Simulation summary

## strontium tantalum niobium fluoride (Sr2TaNbF14) (Pm), (001) in-plane biaxial strain of -1.5%
GGA-PBEsol results
static relative permittivity: 9

## L12 NbIr3, ε_biax = +2.25% in the (001) plane, all other strains zero
HSE results
remark: doubtful: differences from other cells or methods may come from unequal k-meshes, smearings or other settings
lowest zone-centre optic mode frequency (negative when imaginary): 121.1 1/cm

## MoSn3S7Se (P3m1)
mTASK results
theoretical bandgap: 0.0 eV

## K2GaScO4 (P2/m)
HSE results
lowest zone-centre optic mode frequency (negative when imaginary): 117.1 1/cm